initially bare MgO(100), then modified (O replaced by 2 F: 2.8 per nm²), recoil ejection of MgF from the surface, kick along the outward normal to the group MgF as a whole with ligands that it shared with its neighbours, which has 3 Mg-F and 1 F-Mg bonds to the surface and whose Mg is outermost, 1.41 nm² cell at 0 K, one trajectory after a recoil of 15.66 eV | r2SCAN molecular dynamics | kinetic energy of the MgF centre-of-mass motion normal to the surface after 55.77 fs 4.20 eV | kinetic energy of the MgF centre-of-mass motion normal to the surface after 68.11 fs 2.98 eV | kinetic energy of the MgF centre-of-mass motion normal to the surface after 83.94 fs 2.00 eV | kinetic energy of the MgF centre-of-mass motion normal to the surface after 100.04 fs 1.58 eV
amorphous oxide of Ga and Zn in the atomic ratio 1:2, O atom (bonded to 1 Ga and 2 Zn; 2.78 Å from the defect) at an O vacancy (charge 0; the missing O was bonded to 1 Ga and 3 Zn; nearest metals Zn at 1.4 Å, Ga at 1.7 Å, Zn at 1.9 Å, Zn at 2.4 Å and Zn at 3.4 Å) | LAK on r2SCAN geometries (remark: such values missed their lab check; a learned potential made the glass) | ¹⁷O C_Q 4.44 MHz
Ta2N [P-31m], He_i, another low-energy site, He with 4 Ta and 1 N neighbors, 1.72 Å from the nearest ideal Ta lattice position | r2SCAN | smallest ħω of the three localized He modes in a rigid host lattice 44 meV | second-lowest of the three local vibrational mode energies of He (host atoms fixed) 79 meV | ħω_max of the three He modes (fixed host) 83 meV
GaAs, Mo_Ga, lowest-energy configuration for each charge state | DD-r2SCAN | relaxation volume (charge state -1, electron reservoir at the VBM) 2.6 Å3 | relaxation volume in charge state -1 with the Fermi level at the conduction band minimum -15.6 Å3 | ∂E^f/∂ε_biax, (001) plane, tensile ε > 0, q = -1, E_F = VBM -14 meV/% | dE^f/dε under [110] uniaxial tension, charge state -1, E_F = E_V -7 meV/%
hexagonal La2O3, (Si_La–Y_La) defect complex, charge 0, spin 1/2, about Cs symmetry, nucleus: La with 7 O at 2.39 to 2.88 Å, 3.69 Å from the atom with the most spin, mean of 2 alike | PBEsol on HSE06 geometries (remark: this charge is never the stable one) | atomic spin population (Voronoi partitioning) 0.111 electrons
glassy HfAl2O5, reaction Al-O + HCl → Al-Cl + H-O of one molecule with one Al-O bond, lowest value found among bonds of this type | rev-vdW-DF2 on r2SCAN+rVV10 geometries (remark: the same calculation in r2SCAN+rVV10 missed its lab check on reaction energies; a learned potential made the glass; the search is unsure in glasses with a metal; includes a lasting rearrangement of the glass) | energy change on reaction, starting from the free gas and the gas-free glass (negative when favoured) 0.02 eV
h-BN [P6_3/mmc], (C_B–N_B) defect complex, at the measured lattice, charge 0, spin 1/2, about C1 symmetry, nucleus: B with 3 N at 1.45 to 1.47 Å, 2.49 Å from the atom with the most spin | HSE06 (remark: in a test radical the isotropic part was over 25% off the all-electron value) | smallest-magnitude principal value of the ¹¹B hyperfine tensor 8.72 MHz | principal ¹¹B hyperfine coupling constant with the second-largest absolute value 11.0 MHz | largest-magnitude principal value of A(¹¹B) 16.8 MHz | core-polarization contribution to the ¹¹B isotropic hyperfine coupling constant -2.61 MHz
the gas-phase insertion TiBr4 + SiHCl → Ti(SiHBrCl)Br3 | ωB97X-D3(BJ) | r_Ti–Br (broken bond, product geometry) 3.80 Å | Ti-Br Mayer BO (cleaved bond, product) 0.06 | d(Ti–Si) of the new bond in the product 2.49 Å | Mayer bond order of the new Ti-Si bond in the product 0.92 | d(Si–Br) of the new bond in the product 2.20 Å | Mayer bond order of the new Si-Br bond in the product 1.16
gas-phase dissociative ionization e⁻ + CoCp(C2Me2) → CoCp + MeC≡CMe⁺ + 2 e⁻, C2Me2: 2-butyne | ωB97M-V//ωB97X-D3(BJ) (remark: not checked against measurements; a ground state's spin is unsure) | thermodynamic threshold energy at 0 K 11.12 eV
the reaction HI* + Cl* → HCl* + I* on Ir(111) precovered with 7.8 Cl per nm², 1.03 nm² cell | r2SCAN+rVV10//rev-vdW-DF2 (remark: not checked against measurements; the layer rearranges into a higher form than its reference, and a lower one may exist; the search may have missed a lower arrangement of the layer) | reaction energy with each species adsorbed separately -0.75 eV
ordered Hf0.5Zr0.5O2 [Pc], Sr_Hf, polar orthorhombic phase, Hf and Zr in alternate (001) planes, charge -1, spin 1/2, about C1 symmetry, nucleus: Zr with 7 O at 2.01 to 2.35 Å, 2.1 Å from the atom with the most spin | DD-PBE0 on HSE06 geometries (remark: this charge is never the stable one; the isotropic part is numerically unsure by about 3 MHz; the isotropic part lacks core polarization) | ⁹¹Zr isotropic hyperfine coupling constant 13.6 MHz
the reaction Ni(CH2CHCH2)(Cp)* → Ni(Cp)* + CH2CHCH2* on Al/Ni-terminated NiAl(110) precovered with 5.3 CH3 per nm², 0.94 nm² cell | harmonic transition-state theory on r2SCAN+rVV10//rev-vdW-DF2 (remark: the same calculation in rev-vdW-DF2 missed its lab check on clean surfaces' barriers; DFT didn't follow the whole path; may be too fast, as any rise to the separated fragments isn't counted) | lg(k_fwd/s⁻¹) at 200 °C 0.9 | lg(k_fwd/s⁻¹) at 300 °C 3.0 | lg(k_fwd/s⁻¹) at 400 °C 4.5 | log10 of the reactive uptake coefficient at 300 °C, excluding site blocking by the layer -8.1
Al on Ga's site with added H near the interface of amorphous SiO2 on β-Ga2O3(-201), 2.5 Å into the β-Ga2O3 from interface 1 | HSE06 (remark: one site in one model; not checked against measurements) | passivation reaction energy (negative if exothermic) exchanging atoms with H2 molecules (Fermi level at mid-gap of β-Ga2O3) -1.21 eV
hydroxylated (-111) surface of monoclinic ZrO2, with 4.5 bridging OH per square nanometre, ordered monolayer of the aminosilane C8H21NSi (O-H* + R-SiMe2(NMe2) → O-SiMe2R* + HNMe2, R = butyl), 2.25 × 10¹⁴ molecules/cm², 1 per cell | rev-vdW-DF2 (remark: this kind of calculation missed its lab check; such tilts were far too large; includes a rearrangement of the surface) | angle between the chain axis and the surface normal 76 deg
Ru [P6_3/mmc], (0001) cleavage through a layer of substitutional In on Ru sites, In areal density 3.95 nm⁻², i.e. 1 per 4 in-plane primitive cells, uncharged cell, interlayer spacing 2.13 Å at the cut | r2SCAN (remark: not checked against measurements; r2SCAN probably overstates the clean faces' magnetism) | relaxed work of separation W_sep (both surfaces combined) 4.24 J/m^2
the aqueous oxidation of the Si-Ge bond of Si(OH)F2-GeH3 (a cluster model of SiGe) by HO2⁻, 3 further explicit waters, etchant at 1 mol/L, multistep oxidation | r2SCAN-D4/SMD//B3LYP-D4 (remark: this method missed its lab check; no saddle was found, so a constrained structure stands in for it) | G(TS1) − G(separated reactants) for Si–O formation at 25 °C 6.6 kJ mol⁻¹